Simulation summary

[RPBE] CdZn3 (Pmm2), +1.6% uniaxial strain along [010]: density of states within about 0.2 eV of the Fermi level = 0.282 states/eV per atom, mean Fermi velocity = 10.66 10⁵ m/s
[GGA-PBEsol] Ti2CoCu (P4/mmm), -2% uniaxial strain along [100]: density of states within about 0.2 eV of the Fermi level = 1.139 states/eV per atom, mean Fermi velocity = 2.832 10⁵ m/s, energy relative to the unstrained cell = 2.429 meV/atom, uniaxial stress, positive in tension = -2.649 GPa
[GFN1-xTB (tight binding)] NbWS3Se (P3m1), -2% biaxial strain in the (0001) plane: density of states within about 0.2 eV of the Fermi level = 0.749 states/eV per atom, energy relative to the unstrained cell = 7.504 meV/atom, mean in-plane stress, positive in tension = -3.585 GPa
[GGA-PBE] BaSrRu2O6 (Imm2), -0.5% biaxial strain in the (001) plane: density of states within about 0.2 eV of the Fermi level = 0.386 states/eV per atom, spin polarisation near the Fermi level = -40.46 %, largest spin moment on one atom = 1.328 μB, energy relative to the unstrained cell = 0.662 meV/atom, mean in-plane stress, positive in tension = -1.402 GPa